La2 Ni1 Sr1 in #160 was studied in DFT-r2SCAN, where its interband contribution to ε2 at 3 eV equals 9.1 and its interband contribution to ε2 at 5 eV equals 2.6.

Within DFT-r2SCAN, B2 Dy1 Ni2 in #15 is found to have an atomic volume of 11.9 Å3/atom.

Ca1 Co1 P1 Zn1 in #129 was studied in DFT-r2SCAN, where its absolute value of eQV_zz/h at the cobalt nucleus equals 9.02 MHz, its position of the highest-frequency peak in the cobalt NQR spectrum equals 1.93 MHz, its zz component of the Zn electric-field-gradient tensor in its principal axis system equals 2.50 ×10²¹ V/m², its EFG asymmetry parameter η at the Zn site equals 0.00, its absolute value of eQV_zz/h at the zinc nucleus equals 7.38 MHz and its position of the highest-frequency peak in the zinc NQR spectrum equals 2.22 MHz.

The 99Ru Mössbauer spectrum of RuCd2H6 in Fm-3m was studied in DFT-r2SCAN, where its δ(Ru) relative to metallic Ru equals -0.20 mm/s and its Ru quadrupole coupling constant equals 0.00 mm/s.